DFT results

Ca$_{4}$Cu$_{3}$Zn [Pmm2, orthorhombic] / GGA-PBEsol / density of states within about 0.2 eV of the Fermi level 0.603 states/eV per atom
Y$_{2}$CuAgSe$_{4}$ [C2/m, monoclinic], C2/m order with 100% unlike pairs / r²SCAN / calculated band gap 1.42 eV